K2AgAuS2 in C2/m by r2SCAN+rVV10 → volume 25.8 Å³ per atom